Relaxed structures from a DFT study of the etch step (*O)SiF3 + HF(g) → *OH + SiF4(g) (HF breaking the last Si-O back bond, with a neighbouring group of the surface as the proton's relay; once the site has reacted with 2 HF; the site also has a dative bond to *NH2) on amorphous Si2N2O with 1.7 NH2, 3.4 OH and 3.4 NH per nm²

They can include metastable forms, forms that only their symmetry keeps from distorting, and reference structures, such as a clean host or a free molecule. Many lattices were held, and may come from another functional. Learned potentials proposed many of the starting structures, and made any amorphous part.

A slab (4 F, 26 H, 38 N, 17 O and 35 Si atoms), relaxed in r2SCAN+rVV10 with the first 43 atoms held:
120
Lattice="10.922 0 0 0.0679 10.7905 0 0 0 25" pbc="T T F"
H 0.708 9.594 6
H 10.115 7.177 6.79
N 0.896 10.101 6.853
H 7.609 5.787 6.981
H 4.85 7.588 7.139
H 3.106 3.447 7.18
H 0.412 4.178 7.151
H 6.426 8.573 7.28
H 3.903 5.499 7.486
H 7.761 3.693 7.649
O 9.733 1.228 7.785
H 4.053 0.94 7.923
N 7.094 8.241 7.956
Si 10.594 10.637 7.956
N 2.712 3.195 8.079
Si 4.576 6.609 8.206
Si 7.427 6.565 8.23
Si 10.137 7.73 8.165
N 9.49 9.339 8.226
N 7.232 0.273 8.261
Si 1.631 9.395 8.302
H 3.095 9.39 8.338
N 7.762 3.069 8.437
Si 1.142 3.917 8.402
H 6.286 0.528 8.525
Si 8.35 1.501 8.583
N 0.922 7.84 8.628
Si 3.59 1.934 8.909
Si 7.85 9.495 8.861
N 6.018 6.035 9.082
N 8.939 6.819 9.06
N 0.775 10.541 9.269
N 3.588 7.161 9.469
O 0.424 2.97 9.571
N 1.164 5.246 9.554
Si 1.85 6.815 9.665
O 4.874 2.335 9.835
O 2.588 1.441 10.069
Si 8.107 3.356 10.133
N 8.503 1.684 10.305
N 9.365 4.446 10.44
Si 9.002 6.091 10.548
Si 0.161 4.258 10.594
Si 1.473 0.423 10.615
N 7.658 9.673 10.606
Si 6.158 5.458 10.715
N 6.688 3.83 10.949
Si 3.835 7.154 11.187
Si 7.775 0.55 11.268
Si 5.56 2.577 11.302
N 7.503 6.336 11.344
O 10.34 6.616 11.273
O 2.454 9.998 11.269
N 2.103 7.226 11.352
O 4.789 5.866 11.487
N 0.492 1.022 11.932
N 6.275 1.121 11.979
Si 1.809 8.745 12.072
N 0.146 9.093 12.104
O 4.399 8.334 12.158
O 4.598 3.385 12.31
N 0.405 4.004 12.345
Si 7.961 9.217 12.299
Si 10.4 7.631 12.549
N 8.82 10.726 12.535
Si 10.485 10.603 12.716
Si 0.883 2.418 12.896
Si 7.947 6.436 12.984
N 8.805 7.916 12.952
Si 5.91 0.163 13.438
N 2.488 2.361 13.407
N 6.618 9.313 13.37
N 8.9 5.159 13.629
Si 3.795 3.432 13.702
Si 10.625 5.038 13.662
N 0.308 6.688 13.688
N 2.33 8.582 13.729
Si 3.989 8.975 13.653
N 4.279 10.686 13.676
N 6.816 6.44 14.242
O 0.042 2.109 14.291
O 3.552 4.907 14.345
O 10.733 10.428 14.347
Si 3.29 1.159 14.399
O 6.914 3.554 14.626
O 6.626 0.881 14.732
Si 1.375 7.55 14.72
Si 6.465 8.095 14.674
N 4.469 2.356 14.856
Si 7.64 4.987 14.871
N 4.808 8.277 14.96
Si 0.375 0.83 15.255
Si 6.108 2.316 15.345
N 0.162 4.56 15.273
H 0.322 3.573 15.411
N 2.07 0.637 15.482
H 10.913 9.038 15.574
H 1.331 5.532 15.656
N 2.093 6.329 15.795
H 4.37 7.948 15.808
H 10.311 4.815 15.902
O 0.606 8.368 15.909
O 7.44 8.427 15.946
Si 3.666 5.34 15.966
H 7.613 9.363 16.098
H 2.364 10.677 16.127
F 5.161 4.693 16.173
N 8.224 5.116 16.46
O 10.502 0.853 16.657
H 1.911 6.706 16.726
F 2.916 4.232 16.912
H 8.214 6.036 16.882
N 6.446 2.294 17.013
F 4.145 6.543 16.986
H 7.91 4.403 17.109
H 10.873 1.448 17.323
H 6.684 1.417 17.45
H 1.659 3.41 17.534
H 5.876 2.865 17.62
F 0.891 3.004 17.898

A slab (4 F, 26 H, 38 N, 17 O and 35 Si atoms), relaxed in r2SCAN+rVV10 with the first 43 atoms held:
120
Lattice="10.922 0 0 0.0679 10.7905 0 0 0 25" pbc="T T F"
H 0.708 9.594 6
H 10.115 7.177 6.79
N 0.896 10.101 6.853
H 7.609 5.787 6.981
H 4.85 7.588 7.139
H 3.106 3.447 7.18
H 0.412 4.178 7.151
H 6.426 8.573 7.28
H 3.903 5.499 7.486
H 7.761 3.693 7.649
O 9.733 1.228 7.785
H 4.053 0.94 7.923
N 7.094 8.241 7.956
Si 10.594 10.637 7.956
N 2.712 3.195 8.079
Si 4.576 6.609 8.206
Si 7.427 6.565 8.23
Si 10.137 7.73 8.165
N 9.49 9.339 8.226
N 7.232 0.273 8.261
Si 1.631 9.395 8.302
H 3.095 9.39 8.338
N 7.762 3.069 8.437
Si 1.142 3.917 8.402
H 6.286 0.528 8.525
Si 8.35 1.501 8.583
N 0.922 7.84 8.628
Si 3.59 1.934 8.909
Si 7.85 9.495 8.861
N 6.018 6.035 9.082
N 8.939 6.819 9.06
N 0.775 10.541 9.269
N 3.588 7.161 9.469
O 0.424 2.97 9.571
N 1.164 5.246 9.554
Si 1.85 6.815 9.665
O 4.874 2.335 9.835
O 2.588 1.441 10.069
Si 8.107 3.356 10.133
N 8.503 1.684 10.305
N 9.365 4.446 10.44
Si 9.002 6.091 10.548
Si 0.161 4.258 10.594
Si 1.478 0.419 10.616
N 7.662 9.665 10.599
Si 6.156 5.453 10.712
N 6.689 3.831 10.947
Si 3.833 7.135 11.183
Si 7.77 0.546 11.255
Si 5.551 2.586 11.312
N 7.501 6.339 11.338
O 10.339 6.582 11.315
O 2.449 9.983 11.26
N 2.096 7.211 11.353
O 4.781 5.846 11.478
N 0.507 1.016 11.945
N 6.277 1.124 11.955
O 4.402 8.318 12.133
Si 1.822 8.732 12.078
N 0.159 9.074 12.153
Si 7.981 9.216 12.289
O 4.623 3.39 12.352
N 0.385 3.989 12.36
N 8.834 10.723 12.507
Si 10.415 7.608 12.588
Si 10.488 10.605 12.719
Si 0.924 2.409 12.909
Si 7.925 6.443 12.979
N 8.815 7.906 12.956
N 6.643 9.337 13.346
Si 5.925 0.181 13.419
N 2.524 2.337 13.396
Si 10.561 5.031 13.614
N 8.842 5.14 13.647
Si 4.011 8.944 13.64
N 4.304 10.641 13.643
N 0.317 6.63 13.74
N 2.346 8.552 13.725
Si 3.838 3.409 13.776
N 6.794 6.491 14.227
O 0.091 2.133 14.32
Si 3.313 1.105 14.365
O 10.685 10.478 14.359
O 3.661 4.803 14.541
O 6.712 0.898 14.673
Si 1.38 7.559 14.748
Si 6.474 8.156 14.659
N 4.519 2.23 14.816
O 6.793 3.643 14.818
Si 7.555 5.063 14.917
N 4.814 8.306 14.979
Si 0.422 0.831 15.259
N 10.794 4.455 15.322
N 2.096 0.544 15.436
Si 6.11 2.252 15.409
H 10.435 3.5 15.392
H 4.516 7.414 15.37
H 10.795 9.044 15.422
H 0.85 4.383 15.693
O 0.481 8.402 15.826
H 10.179 5.035 15.922
O 7.497 8.486 15.897
N 2.29 6.626 15.952
H 7.696 9.421 16.014
H 2.38 10.505 15.98
F 2.197 3.954 16.293
Si 3.552 4.995 16.308
F 4.815 6.085 16.303
H 2.884 7.317 16.422
N 8.196 5.302 16.483
O 10.557 0.945 16.67
H 1.613 6.441 16.697
F 4.573 3.815 16.819
H 8.138 6.257 16.824
N 6.534 2.058 17.039
H 7.856 4.659 17.191
H 6.892 1.167 17.343
H 0.159 1.122 17.454
H 5.974 2.511 17.744
F 3.144 5.433 17.862

A slab (4 F, 26 H, 38 N, 17 O and 35 Si atoms), relaxed in r2SCAN+rVV10 with the first 43 atoms held:
120
Lattice="10.922 0 0 0.0679 10.7905 0 0 0 25" pbc="T T F"
H 0.708 9.594 6
H 10.115 7.177 6.79
N 0.896 10.101 6.853
H 7.609 5.787 6.981
H 4.85 7.588 7.139
H 3.106 3.447 7.18
H 0.412 4.178 7.151
H 6.426 8.573 7.28
H 3.903 5.499 7.486
H 7.761 3.693 7.649
O 9.733 1.228 7.785
H 4.053 0.94 7.923
N 7.094 8.241 7.956
Si 10.594 10.637 7.956
N 2.712 3.195 8.079
Si 4.576 6.609 8.206
Si 7.427 6.565 8.23
Si 10.137 7.73 8.165
N 9.49 9.339 8.226
N 7.232 0.273 8.261
Si 1.631 9.395 8.302
H 3.095 9.39 8.338
N 7.762 3.069 8.437
Si 1.142 3.917 8.402
H 6.286 0.528 8.525
Si 8.35 1.501 8.583
N 0.922 7.84 8.628
Si 3.59 1.934 8.909
Si 7.85 9.495 8.861
N 6.018 6.035 9.082
N 8.939 6.819 9.06
N 0.775 10.541 9.269
N 3.588 7.161 9.469
O 0.424 2.97 9.571
N 1.164 5.246 9.554
Si 1.85 6.815 9.665
O 4.874 2.335 9.835
O 2.588 1.441 10.069
Si 8.107 3.356 10.133
N 8.503 1.684 10.305
N 9.365 4.446 10.44
Si 9.002 6.091 10.548
Si 0.161 4.258 10.594
Si 1.478 0.419 10.616
N 7.661 9.664 10.6
Si 6.156 5.453 10.711
N 6.688 3.831 10.946
Si 3.832 7.135 11.183
Si 7.77 0.546 11.256
Si 5.55 2.586 11.313
N 7.5 6.339 11.336
O 10.34 6.583 11.313
O 2.45 9.983 11.26
N 2.096 7.211 11.353
O 4.782 5.847 11.478
N 0.507 1.017 11.945
N 6.277 1.123 11.957
O 4.4 8.318 12.134
Si 1.821 8.732 12.078
N 0.159 9.075 12.154
Si 7.981 9.217 12.292
O 4.622 3.392 12.351
N 0.386 3.989 12.36
N 8.835 10.724 12.507
Si 10.414 7.609 12.586
Si 10.489 10.606 12.72
Si 0.924 2.41 12.908
Si 7.924 6.443 12.977
N 8.815 7.905 12.955
Si 5.927 0.181 13.421
N 2.525 2.336 13.394
N 6.644 9.337 13.35
Si 10.56 5.032 13.613
N 8.841 5.141 13.645
Si 4.009 8.945 13.641
N 4.305 10.641 13.644
N 0.316 6.631 13.738
N 2.345 8.552 13.725
Si 3.836 3.409 13.775
N 6.79 6.49 14.222
O 0.093 2.135 14.32
Si 3.314 1.106 14.364
O 10.687 10.481 14.361
O 3.657 4.803 14.54
O 6.713 0.9 14.675
Si 1.377 7.56 14.748
Si 6.47 8.152 14.659
N 4.519 2.232 14.815
O 6.793 3.644 14.815
Si 7.554 5.064 14.913
N 4.811 8.305 14.98
Si 0.425 0.834 15.26
N 10.788 4.455 15.32
N 2.098 0.544 15.435
Si 6.11 2.254 15.408
H 10.434 3.497 15.384
H 4.513 7.414 15.373
H 10.786 9.041 15.423
H 0.843 4.385 15.694
O 0.476 8.401 15.824
H 10.168 5.03 15.92
O 7.487 8.462 15.907
N 2.283 6.626 15.953
H 2.382 10.507 15.982
H 7.63 9.396 16.09
F 2.193 3.947 16.289
Si 3.544 4.992 16.308
F 4.804 6.085 16.308
H 2.882 7.314 16.421
N 8.197 5.309 16.478
O 10.568 0.952 16.676
H 1.606 6.444 16.699
F 4.569 3.815 16.819
H 8.137 6.267 16.812
N 6.533 2.065 17.038
H 7.855 4.67 17.189
H 6.92 1.187 17.346
H 0.18 1.148 17.45
H 5.974 2.514 17.746
F 3.131 5.424 17.862

A slab (4 F, 26 H, 38 N, 17 O and 35 Si atoms), relaxed in r2SCAN+rVV10 with the first 43 atoms held:
120
Lattice="10.922 0 0 0.0679 10.7905 0 0 0 25" pbc="T T F"
H 0.708 9.594 6
H 10.115 7.177 6.79
N 0.896 10.101 6.853
H 7.609 5.787 6.981
H 4.85 7.588 7.139
H 3.106 3.447 7.18
H 0.412 4.178 7.151
H 6.426 8.573 7.28
H 3.903 5.499 7.486
H 7.761 3.693 7.649
O 9.733 1.228 7.785
H 4.053 0.94 7.923
N 7.094 8.241 7.956
Si 10.594 10.637 7.956
N 2.712 3.195 8.079
Si 4.576 6.609 8.206
Si 7.427 6.565 8.23
Si 10.137 7.73 8.165
N 9.49 9.339 8.226
N 7.232 0.273 8.261
Si 1.631 9.395 8.302
H 3.095 9.39 8.338
N 7.762 3.069 8.437
Si 1.142 3.917 8.402
H 6.286 0.528 8.525
Si 8.35 1.501 8.583
N 0.922 7.84 8.628
Si 3.59 1.934 8.909
Si 7.85 9.495 8.861
N 6.018 6.035 9.082
N 8.939 6.819 9.06
N 0.775 10.541 9.269
N 3.588 7.161 9.469
O 0.424 2.97 9.571
N 1.164 5.246 9.554
Si 1.85 6.815 9.665
O 4.874 2.335 9.835
O 2.588 1.441 10.069
Si 8.107 3.356 10.133
N 8.503 1.684 10.305
N 9.365 4.446 10.44
Si 9.002 6.091 10.548
Si 0.161 4.258 10.594
Si 1.466 0.431 10.614
N 7.662 9.664 10.61
Si 6.158 5.456 10.714
N 6.691 3.827 10.95
Si 3.831 7.156 11.195
Si 7.781 0.539 11.257
Si 5.578 2.555 11.28
O 10.329 6.607 11.3
O 2.446 10.011 11.274
N 7.504 6.328 11.355
N 2.097 7.235 11.35
O 4.794 5.871 11.479
N 0.468 1.029 11.921
N 6.28 1.103 11.953
Si 1.799 8.754 12.07
N 0.133 9.09 12.093
O 4.387 8.355 12.155
O 4.598 3.29 12.288
Si 7.958 9.227 12.313
N 0.376 4.008 12.357
N 8.815 10.733 12.536
Si 10.397 7.631 12.571
Si 10.479 10.602 12.7
Si 0.849 2.421 12.898
Si 7.937 6.444 12.998
N 8.796 7.923 12.965
Si 5.904 0.205 13.431
N 2.456 2.332 13.389
N 6.622 9.366 13.398
Si 3.729 3.456 13.623
Si 10.63 5.047 13.707
N 8.879 5.173 13.691
N 0.3 6.706 13.732
N 2.308 8.626 13.724
Si 3.969 8.994 13.657
N 4.29 10.711 13.74
O 3.49 5.016 13.825
O 0.015 2.116 14.302
N 6.81 6.504 14.269
O 10.723 10.434 14.333
Si 3.265 1.195 14.425
H 3.189 5.477 14.65
O 6.587 1.006 14.696
Si 6.436 8.151 14.684
Si 1.387 7.577 14.755
N 4.385 2.471 14.9
O 6.78 3.733 14.871
Si 7.639 5.106 14.957
N 4.759 8.25 14.977
Si 0.367 0.83 15.241
N 0.201 4.563 15.296
H 4.329 7.379 15.275
Si 6.028 2.38 15.387
N 2.054 0.626 15.502
H 0.097 3.584 15.511
H 10.875 9.041 15.56
N 2.335 6.47 15.707
H 10.528 5.078 15.946
H 1.71 5.66 15.867
O 0.596 8.415 15.927
O 7.39 8.525 15.969
H 7.663 9.448 16.016
H 2.333 10.561 16.009
N 8.17 5.352 16.545
O 10.469 0.876 16.644
H 2.565 6.885 16.605
F 4.752 4.891 16.938
H 8.264 6.29 16.908
N 6.37 2.192 17.044
F 2.524 3.621 17.343
H 8.061 4.647 17.256
H 0.065 1.004 17.441
H 6.388 1.269 17.448
H 6.168 2.89 17.739
Si 3.667 4.466 17.978
F 3.054 5.754 18.624
F 4.366 3.641 19.11

A slab (4 F, 26 H, 38 N, 17 O and 35 Si atoms), relaxed in r2SCAN+rVV10 with the first 43 atoms held:
120
Lattice="10.922 0 0 0.0679 10.7905 0 0 0 25" pbc="T T F"
H 0.708 9.594 6
H 10.115 7.177 6.79
N 0.896 10.101 6.853
H 7.609 5.787 6.981
H 4.85 7.588 7.139
H 3.106 3.447 7.18
H 0.412 4.178 7.151
H 6.426 8.573 7.28
H 3.903 5.499 7.486
H 7.761 3.693 7.649
O 9.733 1.228 7.785
H 4.053 0.94 7.923
N 7.094 8.241 7.956
Si 10.594 10.637 7.956
N 2.712 3.195 8.079
Si 4.576 6.609 8.206
Si 7.427 6.565 8.23
Si 10.137 7.73 8.165
N 9.49 9.339 8.226
N 7.232 0.273 8.261
Si 1.631 9.395 8.302
H 3.095 9.39 8.338
N 7.762 3.069 8.437
Si 1.142 3.917 8.402
H 6.286 0.528 8.525
Si 8.35 1.501 8.583
N 0.922 7.84 8.628
Si 3.59 1.934 8.909
Si 7.85 9.495 8.861
N 6.018 6.035 9.082
N 8.939 6.819 9.06
N 0.775 10.541 9.269
N 3.588 7.161 9.469
O 0.424 2.97 9.571
N 1.164 5.246 9.554
Si 1.85 6.815 9.665
O 4.874 2.335 9.835
O 2.588 1.441 10.069
Si 8.107 3.356 10.133
N 8.503 1.684 10.305
N 9.365 4.446 10.44
Si 9.002 6.091 10.548
Si 0.161 4.258 10.594
Si 1.464 0.433 10.61
N 7.663 9.665 10.614
Si 6.161 5.462 10.723
N 6.689 3.832 10.952
Si 3.841 7.161 11.183
Si 7.767 0.546 11.266
Si 5.551 2.582 11.305
O 10.338 6.603 11.299
N 2.102 7.239 11.346
O 2.449 10.02 11.269
N 7.512 6.337 11.362
O 4.793 5.875 11.49
N 0.443 1.025 11.903
N 6.274 1.122 11.98
O 4.421 8.355 12.119
Si 1.827 8.76 12.069
N 0.159 9.09 12.15
O 4.562 3.4 12.272
N 0.408 3.998 12.338
Si 7.962 9.212 12.322
N 8.812 10.725 12.54
Si 10.428 7.617 12.579
Si 10.473 10.609 12.707
Si 0.87 2.401 12.867
Si 7.962 6.444 13.005
N 8.832 7.917 12.981
N 2.477 2.257 13.297
N 6.632 9.316 13.405
Si 5.927 0.169 13.455
Si 3.695 3.427 13.633
Si 10.623 5.038 13.606
N 8.911 5.145 13.647
Si 4.036 8.959 13.642
N 0.36 6.642 13.702
N 2.37 8.584 13.698
N 4.305 10.668 13.697
O 3.248 4.844 14.243
O 0.044 2.207 14.293
N 6.866 6.461 14.285
Si 3.281 1.139 14.368
O 10.734 10.523 14.351
O 6.79 3.616 14.57
O 6.626 0.938 14.724
Si 1.502 7.495 14.697
Si 6.473 8.11 14.745
N 4.42 2.376 14.792
Si 7.618 4.975 14.879
N 4.808 8.255 14.976
H 0.192 9.229 15.206
Si 0.392 0.935 15.262
Si 6.037 2.355 15.293
N 10.929 4.526 15.342
N 2.061 0.662 15.477
H 4.297 7.571 15.518
H 0.875 4.017 15.564
H 10.123 4.004 15.707
O 0.562 8.457 15.711
N 2.332 6.57 15.845
H 10.946 5.39 15.893
Si 3.264 5.107 16
F 4.893 5.062 15.999
O 7.329 8.537 16.052
H 2.299 0.012 16.218
F 2.392 3.722 16.228
H 8.158 8.072 16.245
H 10.451 7.785 16.27
N 8.203 4.813 16.456
F 9.682 7.199 16.615
H 9.632 0.876 16.723
O 10.583 1.029 16.698
H 2.205 6.972 16.77
N 6.339 2.393 16.978
H 7.728 4.119 17.026
H 8.552 5.6 16.982
H 6.4 1.494 17.437
H 5.736 3.003 17.519
F 3.309 5.309 17.65

A slab (4 F, 26 H, 38 N, 17 O and 35 Si atoms), relaxed in r2SCAN+rVV10 with the first 43 atoms held:
120
Lattice="10.922 0 0 0.0679 10.7905 0 0 0 25" pbc="T T F"
H 0.708 9.594 6
H 10.115 7.177 6.79
N 0.896 10.101 6.853
H 7.609 5.787 6.981
H 4.85 7.588 7.139
H 3.106 3.447 7.18
H 0.412 4.178 7.151
H 6.426 8.573 7.28
H 3.903 5.499 7.486
H 7.761 3.693 7.649
O 9.733 1.228 7.785
H 4.053 0.94 7.923
N 7.094 8.241 7.956
Si 10.594 10.637 7.956
N 2.712 3.195 8.079
Si 4.576 6.609 8.206
Si 7.427 6.565 8.23
Si 10.137 7.73 8.165
N 9.49 9.339 8.226
N 7.232 0.273 8.261
Si 1.631 9.395 8.302
H 3.095 9.39 8.338
N 7.762 3.069 8.437
Si 1.142 3.917 8.402
H 6.286 0.528 8.525
Si 8.35 1.501 8.583
N 0.922 7.84 8.628
Si 3.59 1.934 8.909
Si 7.85 9.495 8.861
N 6.018 6.035 9.082
N 8.939 6.819 9.06
N 0.775 10.541 9.269
N 3.588 7.161 9.469
O 0.424 2.97 9.571
N 1.164 5.246 9.554
Si 1.85 6.815 9.665
O 4.874 2.335 9.835
O 2.588 1.441 10.069
Si 8.107 3.356 10.133
N 8.503 1.684 10.305
N 9.365 4.446 10.44
Si 9.002 6.091 10.548
Si 0.161 4.258 10.594
Si 1.464 0.432 10.611
N 7.66 9.669 10.613
Si 6.159 5.461 10.72
N 6.69 3.832 10.952
Si 3.837 7.158 11.185
Si 7.769 0.549 11.269
Si 5.552 2.584 11.303
O 10.337 6.599 11.304
N 2.1 7.237 11.347
O 2.446 10.014 11.268
N 7.51 6.335 11.354
O 4.793 5.875 11.488
N 0.446 1.022 11.908
N 6.279 1.131 11.99
O 4.415 8.349 12.128
Si 1.818 8.757 12.07
N 0.151 9.087 12.144
O 4.56 3.403 12.264
N 0.399 4 12.343
Si 7.963 9.214 12.315
N 8.811 10.726 12.542
Si 10.423 7.616 12.584
Si 10.473 10.605 12.716
Si 0.866 2.402 12.87
Si 7.957 6.441 12.995
N 8.823 7.915 12.971
N 2.476 2.269 13.299
N 6.629 9.323 13.396
Si 5.919 0.172 13.453
Si 3.7 3.433 13.627
Si 10.619 5.044 13.619
Si 4.016 8.964 13.642
N 8.904 5.155 13.658
N 0.354 6.649 13.713
N 2.354 8.59 13.702
N 4.299 10.67 13.686
O 3.274 4.855 14.233
N 6.831 6.455 14.248
O 0.045 2.189 14.294
Si 3.279 1.144 14.358
O 10.719 10.505 14.359
O 6.821 3.604 14.602
Si 1.492 7.503 14.718
Si 6.457 8.094 14.698
O 6.611 0.911 14.758
N 4.431 2.373 14.776
Si 7.604 4.997 14.888
N 4.801 8.271 14.979
Si 0.398 0.912 15.257
Si 6.04 2.353 15.306
N 10.925 4.51 15.342
H 0.084 9.14 15.308
N 2.068 0.643 15.462
H 4.283 7.578 15.509
H 10.207 3.85 15.642
H 0.92 4.093 15.564
N 2.374 6.586 15.836
O 0.569 8.423 15.774
Si 3.289 5.119 15.99
F 4.92 5.058 15.986
H 10.802 5.336 15.954
O 7.439 8.419 15.966
F 2.412 3.734 16.212
H 2.368 10.725 16.151
H 7.382 9.32 16.298
N 8.157 4.958 16.473
H 10.706 7.511 16.604
H 9.649 0.991 16.738
O 10.609 1.032 16.704
H 2.203 6.945 16.772
H 8.536 5.776 16.93
N 6.326 2.405 16.993
H 7.733 4.295 17.108
F 10.33 6.723 17.069
H 6.24 1.531 17.495
H 5.792 3.111 17.49
F 3.343 5.311 17.64

A slab (4 F, 26 H, 38 N, 17 O and 35 Si atoms), relaxed in r2SCAN+rVV10 with the first 43 atoms held:
120
Lattice="10.922 0 0 0.0679 10.7905 0 0 0 25" pbc="T T F"
H 0.708 9.594 6
H 10.115 7.177 6.79
N 0.896 10.101 6.853
H 7.609 5.787 6.981
H 4.85 7.588 7.139
H 3.106 3.447 7.18
H 0.412 4.178 7.151
H 6.426 8.573 7.28
H 3.903 5.499 7.486
H 7.761 3.693 7.649
O 9.733 1.228 7.785
H 4.053 0.94 7.923
N 7.094 8.241 7.956
Si 10.594 10.637 7.956
N 2.712 3.195 8.079
Si 4.576 6.609 8.206
Si 7.427 6.565 8.23
Si 10.137 7.73 8.165
N 9.49 9.339 8.226
N 7.232 0.273 8.261
Si 1.631 9.395 8.302
H 3.095 9.39 8.338
N 7.762 3.069 8.437
Si 1.142 3.917 8.402
H 6.286 0.528 8.525
Si 8.35 1.501 8.583
N 0.922 7.84 8.628
Si 3.59 1.934 8.909
Si 7.85 9.495 8.861
N 6.018 6.035 9.082
N 8.939 6.819 9.06
N 0.775 10.541 9.269
N 3.588 7.161 9.469
O 0.424 2.97 9.571
N 1.164 5.246 9.554
Si 1.85 6.815 9.665
O 4.874 2.335 9.835
O 2.588 1.441 10.069
Si 8.107 3.356 10.133
N 8.503 1.684 10.305
N 9.365 4.446 10.44
Si 9.002 6.091 10.548
Si 0.161 4.258 10.594
Si 1.465 0.431 10.615
N 7.657 9.67 10.612
Si 6.156 5.457 10.715
N 6.69 3.831 10.952
Si 3.832 7.153 11.188
Si 7.769 0.551 11.267
Si 5.551 2.582 11.302
N 7.504 6.337 11.344
O 10.332 6.601 11.305
N 2.098 7.237 11.346
O 2.445 10.009 11.273
O 4.79 5.869 11.485
N 0.452 1.03 11.912
N 6.275 1.128 11.982
Si 1.804 8.754 12.075
N 0.14 9.093 12.124
O 4.419 8.33 12.152
O 4.571 3.399 12.272
Si 7.965 9.223 12.313
N 0.397 3.998 12.352
N 8.811 10.732 12.539
Si 10.415 7.627 12.581
Si 10.476 10.612 12.716
Si 0.881 2.401 12.889
Si 7.948 6.447 12.978
N 8.813 7.918 12.968
N 2.492 2.261 13.318
N 6.632 9.329 13.399
Si 5.921 0.184 13.453
Si 3.716 3.426 13.641
Si 10.616 5.062 13.614
N 8.889 5.16 13.646
Si 3.985 8.979 13.633
N 0.339 6.666 13.706
N 2.337 8.587 13.71
N 4.304 10.671 13.697
O 3.307 4.856 14.235
N 6.813 6.471 14.232
O 0.069 2.176 14.32
O 10.732 10.5 14.345
Si 3.292 1.147 14.401
O 6.638 0.924 14.734
O 6.863 3.618 14.721
Si 6.462 8.109 14.683
N 4.458 2.374 14.79
Si 1.438 7.534 14.76
Si 7.61 5.034 14.885
N 4.784 8.301 15.013
Si 0.412 0.874 15.273
Si 6.058 2.332 15.351
N 10.942 4.587 15.351
H 4.304 7.503 15.427
H 10.908 9.055 15.439
N 2.082 0.644 15.496
H 0.32 3.624 15.493
H 0.743 5.204 15.75
N 2.329 6.552 15.835
O 0.547 8.376 15.843
H 10.054 4.748 15.885
Si 3.288 5.104 15.996
F 4.926 5.128 15.997
O 7.387 8.399 15.999
H 4.703 9.461 16.126
F 2.432 3.727 16.205
H 2.367 0.057 16.274
H 7.24 9.246 16.435
N 8.27 5.176 16.456
H 9.644 0.959 16.73
O 10.605 0.996 16.709
H 8.316 6.114 16.842
H 2.182 6.932 16.768
F 4.698 10.219 16.755
N 6.35 2.318 17.032
H 7.928 4.521 17.151
H 6.076 1.455 17.49
H 5.914 3.083 17.538
F 3.338 5.313 17.645

A slab (4 F, 26 H, 38 N, 17 O and 35 Si atoms), relaxed in r2SCAN+rVV10 with the first 43 atoms held:
120
Lattice="10.922 0 0 0.0679 10.7905 0 0 0 25" pbc="T T F"
H 0.708 9.594 6
H 10.115 7.177 6.79
N 0.896 10.101 6.853
H 7.609 5.787 6.981
H 4.85 7.588 7.139
H 3.106 3.447 7.18
H 0.412 4.178 7.151
H 6.426 8.573 7.28
H 3.903 5.499 7.486
H 7.761 3.693 7.649
O 9.733 1.228 7.785
H 4.053 0.94 7.923
N 7.094 8.241 7.956
Si 10.594 10.637 7.956
N 2.712 3.195 8.079
Si 4.576 6.609 8.206
Si 7.427 6.565 8.23
Si 10.137 7.73 8.165
N 9.49 9.339 8.226
N 7.232 0.273 8.261
Si 1.631 9.395 8.302
H 3.095 9.39 8.338
N 7.762 3.069 8.437
Si 1.142 3.917 8.402
H 6.286 0.528 8.525
Si 8.35 1.501 8.583
N 0.922 7.84 8.628
Si 3.59 1.934 8.909
Si 7.85 9.495 8.861
N 6.018 6.035 9.082
N 8.939 6.819 9.06
N 0.775 10.541 9.269
N 3.588 7.161 9.469
O 0.424 2.97 9.571
N 1.164 5.246 9.554
Si 1.85 6.815 9.665
O 4.874 2.335 9.835
O 2.588 1.441 10.069
Si 8.107 3.356 10.133
N 8.503 1.684 10.305
N 9.365 4.446 10.44
Si 9.002 6.091 10.548
Si 0.161 4.258 10.594
Si 1.472 0.424 10.614
N 7.658 9.673 10.607
Si 6.159 5.459 10.716
N 6.688 3.83 10.949
Si 3.835 7.155 11.188
Si 7.774 0.549 11.267
Si 5.56 2.577 11.302
N 7.504 6.336 11.344
O 10.34 6.617 11.272
O 2.454 9.999 11.268
N 2.102 7.228 11.351
O 4.789 5.868 11.487
N 0.491 1.023 11.931
N 6.275 1.12 11.98
Si 1.808 8.747 12.071
N 0.145 9.094 12.102
O 4.398 8.336 12.158
O 4.597 3.385 12.309
N 0.405 4.005 12.345
Si 7.961 9.217 12.301
Si 10.4 7.631 12.548
N 8.819 10.726 12.535
Si 10.485 10.604 12.715
Si 0.883 2.418 12.897
Si 7.948 6.436 12.985
N 8.806 7.916 12.953
Si 5.911 0.163 13.44
N 2.487 2.362 13.408
N 6.618 9.313 13.372
N 8.901 5.159 13.63
Si 3.794 3.434 13.702
Si 10.626 5.038 13.662
N 0.309 6.689 13.686
N 2.329 8.585 13.728
Si 3.987 8.977 13.652
N 4.279 10.687 13.679
N 6.816 6.439 14.241
O 0.041 2.112 14.292
O 3.55 4.91 14.341
O 10.734 10.43 14.345
Si 3.29 1.161 14.401
O 6.916 3.553 14.628
O 6.626 0.882 14.733
Si 1.375 7.552 14.718
Si 6.462 8.093 14.675
N 4.469 2.359 14.856
Si 7.641 4.987 14.871
N 4.805 8.274 14.958
Si 0.374 0.832 15.255
Si 6.107 2.317 15.347
N 0.166 4.564 15.273
H 0.333 3.58 15.419
N 2.069 0.638 15.482
H 10.914 9.044 15.566
H 1.329 5.536 15.655
N 2.094 6.334 15.793
H 4.367 7.955 15.81
H 10.316 4.818 15.903
O 0.601 8.369 15.905
Si 3.666 5.344 15.963
O 7.433 8.419 15.952
H 7.588 9.355 16.12
H 2.36 10.675 16.125
F 5.163 4.701 16.167
N 8.227 5.119 16.46
O 10.501 0.849 16.657
H 1.914 6.712 16.725
F 2.916 4.23 16.902
H 8.213 6.041 16.879
N 6.442 2.294 17.015
F 4.14 6.541 16.993
H 7.91 4.41 17.111
H 10.857 1.459 17.318
H 6.707 1.422 17.447
H 1.634 3.447 17.514
H 5.862 2.847 17.629
F 0.851 3.055 17.866
